Simulation summary

r²SCAN gives the (10-17) surface of BaB2O4 (R-3c) (ending in O over O (out of BO), B, BaO2, B (out of BO) and 2 O, from the bulk band edges) an electron affinity of 1.68 eV.

r2SCAN+rVV10 predicts that the (011) surface of C7H6NNaO3S2 (P212121) (ending in H over O (out of NaCHO2N), CH, O, S (out of CS), half a plane of C2H4, C (out of CS), C2HO, NaCHON (out of NaCHO2N), C and C2H2S, from the bulk band edges) has an electron affinity of 3.61 eV.

r²SCAN gives the (101) surface of chalcopyrite BeSiAs2 (I-42d) (ending in half a plane of As over Be, from the bulk band edges) an electron affinity of 3.58 eV.

r2SCAN+U gives MnFe3O5(132) surface (Cmcm) (terminated by O (out of FeO), with Fe (out of FeO) and O beneath, from the bulk band edges) an electron affinity of 3.29 eV.

HSE06 predicts that Ba2Ge(010) surface (Pnma) (Ba2Ge-terminated, with Ba2Ge beneath, from the bulk band edges) has an electron affinity of 2.00 eV.

r²SCAN predicts that MgNb2O4(011) surface (Pbcm) (Nb-terminated, with 2 O beneath, from the bulk band edges) has an electron affinity of 1.85 eV.

HSE06 predicts that the (001) face of SiTe2 (silicon ditelluride) (I-42d) (terminated by 2 Te, with Si beneath, from the bulk band edges) has an electron affinity of 4.07 eV.

r²SCAN gives the (100) surface of Sr2Hf3O8 (C2/m) (ending in Sr over 4 O, from the bulk band edges) an electron affinity of -1.22 eV.

HSE06 gives AgGaGeSe4(110) surface (I-4) (Se-terminated, with Ge beneath, from the bulk band edges) an electron affinity of 4.14 eV.

HSE06 predicts that Sc7Cl12(10-10) surface (R3) (Cl-terminated, with Cl, Cl (out of ScCl), Sc, Cl, Sc, Cl, Cl, Sc and Sc beneath, from the bulk band edges) has an electron affinity of 3.26 eV.

HSE06 gives the (100) surface of Li4SeO5 (C2/c) (ending in Li over O and Li, from the bulk band edges) an electron affinity of 1.91 eV.

HSE06 predicts that the (100) face of GeO2 (germania) (Pna21) (O-terminated, with Ge, O and O beneath, from the bulk band edges) has an electron affinity of 3.64 eV.

r²SCAN gives CuNb13O33(001) surface (C2/m) (terminated by half a plane of NbO, with O beneath, from the bulk band edges) an electron affinity of 5.71 eV.

r2SCAN+U predicts that calcite-type vanadium borate(01-18) surface (R-3c) (O-terminated, with VBO beneath, from the bulk band edges) has an electron affinity of 4.50 eV.

r²SCAN gives the (100) surface of monoclinic Y2O3 (C2/m) (ending in half a plane of O over YO, from the bulk band edges) an electron affinity of 1.91 eV. As measured, Y2O3 (Ia-3) has an electron affinity of 1.84 eV.

r²SCAN gives the (001) face of Sn(SeO3)2 (tin(IV) selenite) (P21/c) (SeO-terminated, with O and O beneath, from the bulk band edges) an electron affinity of 3.44 eV.

r2SCAN+rVV10 gives MnTiS4(001) surface (P2/m) (terminated by 2 S, with MnTi beneath, from the bulk band edges) an electron affinity of 5.74 eV.

HSE06 predicts that Sr2SmSbO6(001) surface (P21/c) (terminated by 2 O, with SmSb beneath, from the bulk band edges) (remark: 4f levels left out) has an electron affinity of 0.84 eV.

HSE06 gives the (111) face of H5As3O10 (triarsenic acid) (P-1) (H-terminated, with half a plane of O, half a plane of O and O beneath, from the bulk band edges) an electron affinity of 4.35 eV.

r²SCAN predicts that Sr3W2O9(001) surface (C2/c) (Sr-terminated, with 3 O beneath, from the bulk band edges) has an electron affinity of 2.24 eV.

HSE06 gives Cu2ZnSiTeS3(110) surface (Cm) (terminated by half a plane of Zn, with Te beneath, from the bulk band edges) an electron affinity of 2.97 eV.

HSE06 predicts that Ba2GeS4(010) surface (Pnma) (S-terminated, with Ba2GeS2 beneath, from the bulk band edges) has an electron affinity of 2.92 eV.

r2SCAN+rVV10 gives the (01-12) face of Cs3Tl2Cl9 (cesium nonachlorodithallate(III)) (R-3c) (terminated by half a plane of CsCl, with 2 Cl beneath, from the bulk band edges) an electron affinity of 4.74 eV.

HSE06 gives cinnabar-type mercuric telluride(10-10) surface (Te-terminated, with Hg beneath, from the bulk band edges) an electron affinity of 4.14 eV. In experiments on HgTe (F-43m), the electron affinity is 5.5 eV.

HSE06 gives the (010) surface of Zn2MnTa2O8 (C2/c) (ending in 2 O over Zn2MnO2 (out of Zn2MnTa2O2), 2 Ta (out of Zn2MnTa2O2) and 4 O, from the bulk band edges) an electron affinity of 1.97 eV.

r²SCAN gives AgCuIn2S4(110) surface (I-4) (CuInS2-terminated, with S beneath, from the bulk band edges) an electron affinity of 5.02 eV.

r2SCAN+rVV10 predicts that the (10-11) face of TlSbTe2 (thallium antimony telluride) (R-3m) (terminated by half a plane of Sb, with Te beneath, from the bulk band edges) has an electron affinity of 4.10 eV.

HSE06 predicts that Ba3P14(010) surface (P21/c) (terminated by half a plane of Ba, with P beneath, from the bulk band edges) has an electron affinity of 1.91 eV.

HSE06 predicts that Ba2CaC6O6N6(0001) surface (R-3) (Ba-terminated, with C3O3N3 beneath, from the bulk band edges) has an electron affinity of 0.64 eV.

HSE06 predicts that the (001) surface of MgZnZrO4 (Imma) (ending in Zr2O4 over Zn, from the bulk band edges) has an electron affinity of 1.92 eV.

r²SCAN gives the (100) surface of BaMgF4 (Cmcm) (ending in BaMgF4 over BaMgF4, from the bulk band edges) an electron affinity of -0.87 eV.

r2SCAN+rVV10 predicts that Zn3Te2Se(13-3) surface (Cc) (terminated by half a plane of Zn, with Zn beneath, from the bulk band edges) has an electron affinity of 3.70 eV.